| formula | symmetry | system | functional | remark | surface energy [J/m2] | measured |
|---|---|---|---|---|---|---|
| NiAs-type NiBi | P63/mmc | (10-10) surface, 7.1 Å film | LDA | doubtful: it includes the strain energy of another functional's geometry | 0.98 | - |
| MgO | Fm-3m | (110) surface, 16.5 Å film | PET-OMAD-S+D3(BJ) (machine-learned potential) | - | 2.88 | MgO (Fm-3m): mean surface energy 1.2 J/m² (approximate experimental value) |
| rock-salt RbF | Fm-3m | (001) surface, 8.6 Å film | PBE | - | 0.15 | - |
| monoclinic Co2GeSi (100) surface | P21 | 4.5 Å thick film | PBE | - | 1.41 | - |
| tetragonal CoSn2 (cobalt distannide) | I4/mcm | (101)-oriented surface, 10.4 Å thick film | PBE | - | 0.73 | - |
| WMo | Cmmm | (010) surface, 11.1 Å film | EAM (force field) | - | 2.38 | - |
| hexagonal ZnMgNF (11-20) surface | P-6m2 | 3.5 Å thick film | PBEsol | - | 0.48 | - |
| CdHgZnSe3 | P3m1 | (11-20) surface, 8.4 Å film | PET-MAD-S 1.6 (machine-learned potential) | - | 0.28 | - |
| monoclinic SnSiO4 (010) surface | Pc | 10.7 Å thick film | PBEsol | - | 0.75 | - |
| MgZnO2 | Cmmm | (100) surface, 15.5 Å film | PBEsol | - | 2.96 | - |
| hexagonal TaN (tantalum nitride) | P-62m | (10-10)-oriented surface, 15.1 Å thick film | PW91 | doubtful: it includes the strain energy of another functional's geometry | 3.41 | - |
| AuLiTe4 | P2/c | (010) surface, 8.8 Å film | PBE | doubtful: it includes the strain energy of another functional's geometry | 0.17 | - |
| PtSeTe | P-3m1 | (11-20) surface, 5.9 Å film | PET-OMAD-S (machine-learned potential) | - | 0.81 | - |
| rhombohedral TaScC2 (11-20) surface | R-3m | 4.8 Å thick film | PBEsol | - | 3.61 | - |
| TaNbAsP | Imm2 | (010) surface, 3.4 Å film | rev-vdW-DF2 | doubtful: it includes the strain energy of another functional's geometry | 2.05 | - |
| hcp Pb | P63/mmc | (10-10) surface, 17.9 Å film | LDA | doubtful: it includes the strain energy of another functional's geometry | 0.44 | Pb (Fm-3m): mean surface energy 0.56 J/m² (generally measured just below melting point) |
| beta-AlGaO3 (100) surface | - | 17.7 Å thick film | PBE+D3(BJ) | doubtful: it includes the strain energy of another functional's geometry | 0.96 | - |
| hcp rhodium (10-11) surface | - | 8.2 Å thick film | optB88-vdW | doubtful: it includes the strain energy of another functional's geometry | 2.35 | - |
| orthorhombic Cd2SSe (100) surface | Pmn21 | 6.3 Å thick film | r2SCAN | - | 0.43 | - |
| 1T-MnLi2O2 (0001) surface | - | 5.2 Å thick film | PBEsol | - | 0.48 | - |
| Cu3Au-type Pt3Sc (111) surface | - | 6.9 Å thick film | r2SCAN | doubtful: it includes the strain energy of another functional's geometry | 1.95 | - |
| wurtzite zinc selenide (10-10) surface | - | 14.0 Å thick film | LDA | doubtful: it includes the strain energy of another functional's geometry | 0.47 | ZnSe (F-43m): surface energy 0.6 J/m² ((110) face, fracture energy, fracture experiments) |
| CrB-type YbSi (001) surface | Cmcm | 3.8 Å thick film | PET-OMat-S (machine-learned potential) | - | 1.28 | - |
| NaSrP | P-62m | (10-10) surface, 6.7 Å film | PBE | - | 0.70 | - |